Compound, Case, Theory, Remark, in-plane surface stress τ in the direction of the 5.12 Å cell vector (positive in tension) [N/m], Surface stress in the in-plane direction orthogonal to the 5.12 Å edge of the surface cell (positive values tensile) [N/m], Absolute shear surface stress along the 5.12 Å lattice vector [N/m]
"unsupported 4-cation-layer slab model of the (11-20) surface of α-Al2O3 (corundum, R-3c)", "indices defined for lattice constants 4.8, 4.8, 13.0 Å, nothing adsorbed", r²SCAN+rVV10, not checked against measurements, 0.45, 3.33, 1.29
freestanding (100)-oriented brookite (Pbca) TiO2 film 10 cation layers thick, "indices defined for lattice constants 9.2, 5.4, 5.1 Å, nothing adsorbed", r²SCAN+rVV10, not checked against measurements, -4.37, -1.31, 0.00